cubic ScP (F$\bar{4}$3m, no. 216)
functional: HSE06
calculated band gap: 2.42 eV
expt.: ScP (Fm-3m): band gap 1.1 eV